At the r²SCAN level, Zn2Ag3 (space group C2/m) shows a volume of 15.9 Å³ per atom. At the PBEsol level, Ca5MgTe4S2 (space group C2/m) shows a volume of 27.6 Å³ per atom. At the PBEsol level, YHf4Ru5 (space group P4/mmm) shows a volume of 17.0 Å³ per atom. At the HSE06 level, Tl2CdGeSe4 (space group I-42m) shows a volume of 28.3 Å³ per atom.